DFT results

r2SCAN meta-GGA predicts that Ni substituting for W at the Σ7 (321)[-111] symmetric tilt grain boundary in bcc W (one Ni atom per 0.38 nm² of boundary, pulled along its normal at 0 K with the lateral lattice held, 60-site bicrystal 5.5 Å across at its narrowest with boundaries 13 Å apart, strain counted from the clean bicrystal's length) (remark: not fully relaxed) has a max. cavity radius r_max (to nearest nucleus, ε = 12%) of 2.7 Å and a largest lateral slip between neighbouring atoms (at 12% strain) of 1.5 Å.
r²SCAN+rVV10 predicts that Al0.67Sc0.33N with 16.7% cation-site B doping in the layered-hexagonal (h-BN-type) phase, layers held planar (clamped to the wurtzite phase's (0001) plane at -2% biaxial strain, one quasi-random Al24Sc16B8N48 cell) has an effective coordination of Al atoms of 3.5, a mean bond length of aluminum atoms of 1.848 Å, an effective coordination of Sc atoms of 4.0, a mean bond length of scandium atoms of 2.054 Å, an effective coordination of B atoms of 2.8 and a mean bond length of boron atoms of 1.472 Å.